calcium fluosilicate (CaSiF6) (R-3) / PBE0 / magnetic moment 0.00 μB/atom
silver orthovanadate (Ag3VO4) (P-43n) / r2SCAN / magnetic moment 0.00 μB/atom
Zr3Co5Si (P-3m1) / PBEsol / magnetic moment 0.00 μB/atom
KGd(CO3)2 (C2/c) / r2SCAN (remark: the magnetic order is undecided) / magnetic moment 0.00 μB/atom
hexagonal tungsten silicide (P6222) / r2SCAN / magnetic moment 0.00 μB/atom
Ag2CdGeO4 (I-42m) / r2SCAN / magnetic moment 0.00 μB/atom
ordered Na0.5Li2.5Co4Al5 (P4mm) / r2SCAN / magnetic moment 0.00 μB/atom
La3CBi (Pnma) / r2SCAN / magnetic moment 0.00 μB/atom
Ca4YSbTe4 (I4/m) / r2SCAN+rVV10 / magnetic moment 0.00 μB/atom
spinel zinc gallium oxide / HSE06 / magnetic moment 0.00 μB/atom
BeWN2 (R3m) / r2SCAN / magnetic moment 0.00 μB/atom
PtMo17S36 (Amm2) / HSE06+D3 / magnetic moment 0.00 μB/atom
TlAgCd2As2Se6 (I-42m) / r2SCAN+rVV10 / magnetic moment 0.00 μB/atom
Sc2Tc3Si (P63/mmc) / r2SCAN / magnetic moment 0.00 μB/atom
Fe2VGa (Fm-3m) / r2SCAN+rVV10 / magnetic moment 0.00 μB/atom
Ac2NiPdIn (Pmc21) / r2SCAN / magnetic moment 0.00 μB/atom
Cu2Al3 (P-3m1) / r2SCAN / magnetic moment 0.00 μB/atom
Sr2P (R-3m) / r2SCAN (remark: the magnetic order is undecided) / magnetic moment 0.26 μB/atom
CrNiB3 (Cmcm) / r2SCAN / magnetic moment 0.00 μB/atom
Bi15TcO8Se16 (P4mm) / r2SCAN+rVV10 (remark: the magnetic order is undecided) / magnetic moment 0.10 μB/atom
Sr2FeCrO5 (Pmc21) / r2SCAN+U / magnetic moment 0.00 μB/atom
BaMg2Si2 (I4/mmm) / r2SCAN / magnetic moment 0.00 μB/atom
Ni3IrGe4 (P21/m) / r2SCAN / magnetic moment 0.00 μB/atom
PtPbBi (P-62m) / r2SCAN / magnetic moment 0.00 μB/atom
ZrCuSiAs-type LaZnAsO / r2SCAN / magnetic moment 0.00 μB/atom
Rb12Zn17SnS24 (C2) / r2SCAN / magnetic moment 0.00 μB/atom
AlNb(P2O7)2 (P21) / r2SCAN / magnetic moment 0.00 μB/atom
Na2CuAs (Cmcm) / r2SCAN+rVV10 / magnetic moment 0.00 μB/atom
Li2Ni2Ga2Al (R-3m) / r2SCAN / magnetic moment 0.00 μB/atom
Zr3MnPd12 (P4/mmm) / r2SCAN (remark: the magnetic order is undecided) / magnetic moment 0.00 μB/atom
vulcanite cupric telluride / vdW-DF3-opt2 / magnetic moment 0.00 μB/atom
Cu3Pt2RhTe6 (P-31m) / r2SCAN+D4 / magnetic moment 0.00 μB/atom